First-principles data

HSE06 run on orthorhombic Po1 S15 Sc16 Te8 (Cmm2) finished: formation energy = -1.83 eV per atom
r2SCAN+rVV10 run on orthorhombic Ga2 Pb1 S4 (Fddd) finished: formation energy = -0.82 eV per atom
HSE06 run on tetragonal Be3 Li1 Na1 O4 (I4/m) finished: computed least direct gap = 7.68 eV
r2SCAN run on orthorhombic Ga1 Ni1 (Cmcm) finished: density = 8.57 g/cm³, energy above competing phases = 158 meV/atom, cohesive energy = 3.99 eV/atom, states at Fermi level = 0.48 per eV per atom
HSE06 run on triclinic ordered TiSnW0.5Mo0.5O7 (P-1) finished: computed band gap = 3.05 eV
NEVPT2 run on tri-alpha-PbO2-type ZnTa2O6 finished: energy of Ni²⁺'s ³T2 band = 0.88 eV, energy of Ni²⁺'s ³T1(F) band = 1.51 eV, energy of Ni²⁺'s ³T1(P) band = 3.16 eV
r2SCAN run on triclinic F36 K1 Na11 Rh6 (P1) finished: volume = 14.4 Å³ per atom
r2SCAN run on orthorhombic N2 O1 Si2(010) surface (Aea2) finished: surface energy = 2.86 J/m²